Simulation summary

When Mg2RuZn3 (R-3m) is calculated with r²SCAN, the magnetic moment is 0.00 Bohr magnetons per atom.